C15H10ClNOS2 (P-1, No. 2) was studied in r²SCAN+rVV10, where its average Bader volume of C equals 10.1 Å^3, its average Bader volume of H equals 6.4 Å^3, its average Bader volume of O equals 17.6 Å^3, its average Bader volume of N equals 15.4 Å^3, its average Bader volume of S equals 25.0 Å^3 and its average Bader volume of Cl equals 30.1 Å^3.
Within r2SCAN, Ni3RhZn (P21/m, No. 11) is found to have an average Bader volume of Ni of 11.0 Å^3, an average Bader volume of Rh of 15.1 Å^3 and an average Bader volume of Zn of 10.5 Å^3.
Within r²SCAN+rVV10, CsRbB2Br8 (P-3) is found to have an average Bader volume of Cs of 39.8 Å^3, an average Bader volume of Rb of 30.3 Å^3, an average Bader volume of B of 4.4 Å^3 and an average Bader volume of Br of 38.0 Å^3.
Within r2SCAN, Zr4CuGa (P4/mcc, No. 124) is found to have an average Bader volume of Zr of 19.4 Å^3, an average Bader volume of Cu of 19.6 Å^3 and an average Bader volume of Ga of 21.6 Å^3.
Within r2SCAN, Cs3Pb4F12 (Im-3m) is found to have an average Bader volume of Cs of 35.4 Å^3, an average Bader volume of Pb of 20.4 Å^3 and an average Bader volume of F of 17.2 Å^3.
Within r2SCAN, Ti3GaC (Cmcm, No. 63) is found to have an average Bader volume of Ti of 11.1 Å^3, an average Bader volume of Ga of 23.2 Å^3 and an average Bader volume of C of 13.7 Å^3.
Within r²SCAN+U, perovskite KCuF3 (I4/mcm, No. 140) is found to have an average Bader volume of K of 17.8 Å^3, an average Bader volume of Cu of 8.7 Å^3 and an average Bader volume of F of 13.4 Å^3.
La3Pt2AuIn3 (P-62m) was studied in r2SCAN, where its average Bader volume of La equals 22.0 Å^3, its average Bader volume of Pt equals 28.8 Å^3, its average Bader volume of Au equals 26.4 Å^3 and its average Bader volume of In equals 23.3 Å^3.
V6Cr5Si (Immm, No. 71) was studied in r2SCAN, where its average Bader volume of V equals 11.1 Å^3, its average Bader volume of Cr equals 13.5 Å^3 and its average Bader volume of Si equals 17.2 Å^3.
FeZrF6 (P-1, No. 2) was studied in r²SCAN+U, where its average Bader volume of Fe equals 9.6 Å^3, its average Bader volume of Zr equals 9.9 Å^3 and its average Bader volume of F equals 16.4 Å^3.
Within r2SCAN, SrRhH5 (Pbcm, No. 57) is found to have an average Bader volume of Sr of 17.9 Å^3, an average Bader volume of Rh of 17.3 Å^3 and an average Bader volume of H of 7.1 Å^3.
K2MgH4 (I4/mmm) was studied in r2SCAN, where its average Bader volume of K equals 21.6 Å^3, its average Bader volume of Mg equals 6.0 Å^3 and its average Bader volume of H equals 14.9 Å^3.
Within r2SCAN, Gd2ReO5 (P4/n, No. 85) is found to have an average Bader volume of Gd of 14.1 Å^3, an average Bader volume of Re of 12.3 Å^3 and an average Bader volume of O of 12.9 Å^3.
Within r²SCAN+rVV10, NaAm3I8 (R-3m) is found to have an average Bader volume of Na of 10.0 Å^3, an average Bader volume of Am of 24.0 Å^3 and an average Bader volume of I of 51.6 Å^3.
Within r2SCAN, Ta4WS8 (P63/mmc, No. 194) is found to have an average Bader volume of W of 14.2 Å^3, an average Bader volume of Ta of 13.2 Å^3 and an average Bader volume of S of 21.0 Å^3.
Within r2SCAN, PdP4 (P21/c) is found to have an average Bader volume of Pd of 16.8 Å^3 and an average Bader volume of P of 17.0 Å^3.
Within r²SCAN+rVV10, Li2PuAt6 (P-31m) is found to have an average Bader volume of Li of 4.3 Å^3, an average Bader volume of Pu of 22.2 Å^3 and an average Bader volume of At of 52.6 Å^3.
Within r2SCAN, Sr3La(CN2)2F5 (Cm, No. 8) is found to have an average Bader volume of Sr of 16.6 Å^3, an average Bader volume of La of 17.6 Å^3, an average Bader volume of C of 6.5 Å^3, an average Bader volume of N of 17.2 Å^3 and an average Bader volume of F of 13.3 Å^3.
Cs3Ga2F9 (P63/mmc, No. 194) was studied in r2SCAN, where its average Bader volume of Cs equals 33.9 Å^3, its average Bader volume of Ga equals 6.8 Å^3 and its average Bader volume of F equals 15.3 Å^3.
Within r2SCAN, Sr2MgO2Cl2 (I4/mmm, No. 139) is found to have an average Bader volume of Sr of 16.9 Å^3, an average Bader volume of Mg of 4.8 Å^3, an average Bader volume of O of 14.8 Å^3 and an average Bader volume of Cl of 28.8 Å^3.
LaMnNi4 (Cmmm) was studied in r2SCAN, where its average Bader volume of La equals 19.8 Å^3, its average Bader volume of Mn equals 13.1 Å^3 and its average Bader volume of Ni equals 13.9 Å^3.
Within r2SCAN, ScTa4Mn5 (P4/mmm) is found to have an average Bader volume of Sc of 12.7 Å^3, an average Bader volume of Ta of 15.3 Å^3 and an average Bader volume of Mn of 15.8 Å^3.
Within r2SCAN, BaSrPd2In4 (Amm2) is found to have an average Bader volume of Ba of 27.3 Å^3, an average Bader volume of Sr of 20.8 Å^3, an average Bader volume of Pd of 24.6 Å^3 and an average Bader volume of In of 27.7 Å^3.
Within r2SCAN, Sr3AgBiO6 (R-3c) is found to have an average Bader volume of Ag of 20.1 Å^3, an average Bader volume of Sr of 16.9 Å^3, an average Bader volume of Bi of 11.9 Å^3 and an average Bader volume of O of 14.7 Å^3.
tetragonal PrVO4 (I41/amd, No. 141) was studied in r2SCAN, where its average Bader volume of Pr equals 16.6 Å^3, its average Bader volume of V equals 7.5 Å^3 and its average Bader volume of O equals 16.2 Å^3.
VFeRu3 (P-1, No. 2) was studied in r2SCAN, where its average Bader volume of V equals 9.4 Å^3, its average Bader volume of Fe equals 11.0 Å^3 and its average Bader volume of Ru equals 15.1 Å^3.
Within r2SCAN, Ca3Pd2Au9 (Immm, No. 71) is found to have an average Bader volume of Ca of 13.6 Å^3, an average Bader volume of Pd of 17.8 Å^3 and an average Bader volume of Au of 23.2 Å^3.
Within r2SCAN, Y4Rh9Ga5 (R-3m, No. 166) is found to have an average Bader volume of Y of 15.4 Å^3, an average Bader volume of Rh of 19.9 Å^3 and an average Bader volume of Ga of 13.3 Å^3.
SrPtCuSb2 (P4/nmm) was studied in r2SCAN, where its average Bader volume of Sr equals 19.4 Å^3, its average Bader volume of Pt equals 26.3 Å^3, its average Bader volume of Cu equals 17.2 Å^3 and its average Bader volume of Sb equals 26.2 Å^3.
ScInO3 (Pnma, No. 62) was studied in r2SCAN, where its average Bader volume of Sc equals 9.1 Å^3, its average Bader volume of In equals 11.3 Å^3 and its average Bader volume of O equals 13.1 Å^3.
Within r2SCAN, NaCa3SbO6 (R-3c) is found to have an average Bader volume of Na of 7.6 Å^3, an average Bader volume of Ca of 12.1 Å^3, an average Bader volume of Sb of 8.7 Å^3 and an average Bader volume of O of 15.0 Å^3.
Within r2SCAN, Ca3UN4 (P2/c, No. 13) is found to have an average Bader volume of Ca of 12.4 Å^3, an average Bader volume of U of 15.4 Å^3 and an average Bader volume of N of 16.5 Å^3.